First-principles data

Within HSE06-D3(BJ) on r²SCAN+rVV10 geometries, a bilayer of MoSiGeN4 (N-Si-N-Mo-N-Ge-N from the bottom) on WSi2N4 midway between AbBcBbA BcCaCcB and AbBcBbA CaAbAaC stacking (anion positions in capital letters, lowest plane first, strained to remove the lattice mismatch) (remark: not checked against measurements; sensitive to the layer spacing, which this method didn't relax) is found to have an energy relative to AbBcBbA BcCaCcB stacking of 18.62 meV per unit cell.